First-principles data

GGA-PBEsol run on Ru [P63/mmc], interstitial Cl at the basal ⟨a⟩ edge dislocation, b = 1/3⟨11-20⟩, line direction ⟨1-100⟩, slip plane (0001), one defect per 9.3 Å of dislocation line finished: distance from Cl to its nearest atom (at the core) = 2.23 Å, Löwdin charge of Cl (at the core) = 0.26 e, distance of its best site from the core's centre = 2.3 Å, excess Voronoi volume of its best site in the clean core = 7.3 %
B2GP-PLYP-D3(BJ)//ωB97X-D3(BJ) run on gas-phase ion-pair formation e⁻ + ZrEtCl → ZrCl⁺ + C2H5⁻ + e⁻ (remark: not checked against measurements; a ground state's spin is unsure) finished: thermochemical threshold energy at 0 K = 9.81 eV
ωB97M-V/SMD//B3LYP-D4 with 12 explicit outer waters run on [Bi(HO2)2(H2O)4]⁺ cation in water, roughly octahedral, singlet, ligand bound by 2 O, protonated at O ×2; ligand, in any protonation state: peroxide finished: total intrinsic atomic orbital charge on the outer waters = 0.16 e
r2SCAN with semicore states run on amorphous In-Ga-Zn oxide (In:Ga:Zn = 3:1:1), Zn atom (bonded to 4 O at 1.97 to 2.05 Å), defect-free, quenched sample 3 (remark: such values missed their lab check; a learned potential made the glass) finished: quadrupole coupling C_Q of ⁶⁷Zn = -10.8 MHz
ωB97M-V//ωB97X-D3(BJ) run on gas-phase dissociative electron attachment e⁻ + GaMe2(OCH2CF3) → GaMe2 + OCH2CF3⁻ (remark: not checked against measurements) finished: thermochemical threshold energy at 0 K = 1.83 eV
r²SCAN run on amorphous In-Ga-Zn-O (In:Ga:Zn = 4:1:1), 19 O atoms (those within 4 Å of the defect) at an O vacancy holding one H (charge -1; as H on metal; the missing O was bonded to 4 In; nearest metals Ga at 1.7 Å, In at 1.7 Å, In at 1.8 Å, In at 3.2 Å and Zn at 3.6 Å) (remark: not checked against measurements; a learned potential made the glass; it may ionize in a larger cell; metals trap two of the electrons, and in HSE06 such forms are almost never as stable as charge +1; without the cell's charged background, about 0.2 eV higher per unit of positive charge) finished: mean initial-state O 1s binding-energy shift (relative to the same atoms without the defect) = -0.04 eV
ωB97X-D3(BJ) run on Pt(PF3)3 + H2 → PtH2(PF3)3 (gas phase, oxidative addition) finished: Hirshfeld charge on the Pt in the first reactant = -0.03 e, H-H distance (reacting bond in the second reactant) = 0.76 Å, H-H Mayer bond order (reacting bond in the second reactant) = 1.00
RPBE//rev-vdW-DF2 run on elementary step *Al(CH3)2 + *RhCl3 → *Al(CH3)2Cl + *RhCl2 on the Rh(111) surface (remark: this method puts whole depositions too far uphill) finished: reaction energy (each species adsorbed separately) = -0.05 eV
r2SCAN+rVV10 run on monoclinic (P21/c) Hf0.5Zr0.5O2 with S on 6.25% of the anion sites, σ = 0, single SQS configuration, Hf16Zr16O60S4 finished: monoclinic angle = 98.6 degrees, volume per cation site = 35.25 Å³
r2SCAN+rVV10 run on OH- and NH-terminated β-Si3N4(0001) (6.0 OH/nm², 6.0 NH/nm²), reaction N-H* + Ru(EtCp)(NC4H4) → N-Ru(EtCp)* + pyrrole (Ru(EtCp)(NC4H4) = (ethylcyclopentadienyl)(pyrrolyl)ruthenium), 1.50 nm² supercell (remark: other bonds change too; the slab has a lower form) finished: length of the new Ru-N bond in the product = 2.42 Å
PBE0-D3(BJ)//ωB97X-D3(BJ) run on reaction Ru(OAc)3(g) → Ru(OAc)2(g) + OAc(g) (remark: not checked against measurements) finished: bond dissociation energy at 0 K = 3.15 eV
LAK on r2SCAN geometries run on amorphous In-Ga-Zn oxide (In:Ga:Zn = 1:2:1), Ga atom (neighbours O at 1.84, 1.87 and 1.95 Å; nearest metal Zn at 2.94 Å; 1.9 Å from the defect) with the most spin in its sphere at an O vacancy (charge +1; the missing O was bonded to 3 Ga; nearest metals Ga at 1.8 Å, Ga at 1.9 Å, Ga at 2.1 Å, Zn at 2.7 Å and Ga at 3.6 Å) (remark: a learned potential made the glass; this form is never the stable one in HSE06) finished: net s spin on the atom (in its PAW sphere) = 0.143 electrons, net p spin on the atom (in its PAW sphere) = 0.125 electrons, net d spin on the atom (in its PAW sphere) = 0.004 electrons